DFT results

Q: What does r2SCAN meta-GGA give for TiWC₂ [#166]?
A: The magnetic moment per atom is 0.00 μB per atom.